Computed values

| formula | system | theory | remark | initial-state contribution to the Ga 1s binding energy shift from the average over Ga atoms in the defect-free film [eV] | initial-state Ga 1s core-level binding energy shift relative to the same atom in the defect-free structure [eV] |
|---|---|---|---|---|---|
| InGaZnO<sub>4</sub> in the amorphous phase | Ga atom (bonded to 4 O; 3.10 Å from the defect) at an O vacancy (charge +2; the missing O was bonded to 1 Ga and 3 Zn; nearest metals Zn at 2.1 Å, Zn at 2.1 Å, Ga at 2.1 Å, Zn at 2.3 Å and Ga at 3.1 Å) | r2SCAN | not checked against measurements; a learned potential made the glass; without the cell's charged background, about 0.2 eV higher per unit of positive charge; with the core hole its sign may differ | 0.21 | 0.27 |